{"formula": "KIrO3", "sg": "Pm-3m", "case": "u: 5.3, double counting: following, bands: r2scan, kelvin: 600", "xc": "r2SCAN+DMFT at 600 K with U = 5.3 eV, paramagnetic", "DMFT spectral gap in the paramagnetic state [eV]": 0.0, "m*/m_band (DMFT)": 1.35, "Sommerfeld coefficient γ per formula unit from DMFT [mJ/(mol K²)]": 19.5, "largest dynamically screened local magnetic moment along a single axis in the paramagnetic phase (DMFT) [Bohr magnetons]": 0.43, "largest instantaneous local magnetic moment along one axis from DMFT [Bohr magnetons]": 1.517}
{"formula": "LiPtH3", "sg": "Cmcm", "xc": "r2SCAN", "enthalpy of formation [eV atom⁻¹]": -0.3}
{"formula": "Au2I3Br", "sg": "P-1", "xc": "HSE06", "theoretical minimum vertical gap between the valence and conduction bands [eV]": 1.00}
{"formula": "Nd3Th8", "sg": "R-3m", "xc": "r2SCAN", "mass density [g/cm³]": 10.57, "formation energy with respect to competing phases [meV/atom]": 27, "total density of states (TDOS) at EF [per eV per atom]": 1.32}
{"formula": "La2NiCoO6", "sg": "P2_1/c", "xc": "HSE06", "average volume per atom [Å^3/atom]": 11}
{"formula": "AgSn2Te3", "sg": "P-3m1", "xc": "r2SCAN", "modulus of rigidity (G) [GPa]": 18, "Young modulus [GPa]": 48}
{"formula": "Ca2MnTaO6", "sg": "P21/m", "xc": "r2SCAN", "average volume per atom [Å^3/atom]": 12}
{"formula": "ScZr2N", "sg": "Cmmm", "xc": "PBEsol", "modulus of rigidity (G) [GPa]": 40, "Young modulus [GPa]": 106}